VMoAs4(010) surface in Cm, slab thickness = 9.8 Å by BEEF-vdW → density of states within about 0.2 eV of the Fermi energy 0.506 states/eV per atom
Sr2ZnGeN(010) surface in P21/m, slab thickness = 3.8 Å by HISS → E_vac − E_CBM 1.67 eV
In3GaTeSe3 in R3m, Si-for-Ga substitution (Si(Ga)), 1 in every 4 substituted by r2SCAN+D3(BJ) (remark: doubtful: the moment doesn't fit the electron count, so bands are partly filled on this k-mesh) → total spin moment per cell 0.778 μ_B, maximum atom-resolved spin moment 0.100 μ_B
Ni2AgCuAl6(11-20) surface in P3m1, slab thickness = 8.2 Å by DFT (PBEsol) → surface energy γ 1.40 J m-2
IrSnTe4(010) surface in C2/m, slab thickness = 8.2 Å by PET-MAD-S 1.6 (machine-learned potential) → surface energy γ 0.60 J m-2
TeS in C2 by DFT-LDA (remark: doubtful: it relaxed to a cell whose proportions differ from the given one's by over 8%) → volume 25.6 A^3/atom
Li3CuAgO4 in Cm by MACE-MPA-0 (machine-learned potential) → volume 11.0 A^3/atom
Cu2GaAlSe4 in I-42m, Br substituting for Se, 1 in 16 by DFT (PBEsol) (remark: doubtful) → total spin moment per cell 0.428 μ_B, maximum atom-resolved spin moment 0.088 μ_B
Nb2Tl5S4Br9 in C2/m, In-for-Tl substitution (In(Tl)) (6-fold site), 1 in every 10 substituted by DFT (r2SCAN) → energy of substitution 0.51 eV
Cs2WBr6 (cesium hexabromotungstate(IV)) in Fm-3m by rVV10 (remark: doubtful: it includes the strain energy of another functional's geometry) → enthalpy of formation -1.36 eV per atom [experimental value: formation enthalpy = -1132 kJ/mol (single crystal, 298 K)]
GaAl7P4As4 in P1, neutral missing P atom (v(P)) (site 1 of 4), simulation box of 32 atoms by DFT (r2SCAN) → mean outward displacement of first-shell atoms from the defect site -0.190 Å, maximum host-atom displacement Δr_max 0.362 Å
Pd2Bi in P-62m, Ag substituting for Pd (13-fold site), 1 in 18 by hybrid DFT (HSE06) → density of states within about 0.4 eV of the Fermi energy 0.409 states/eV per atom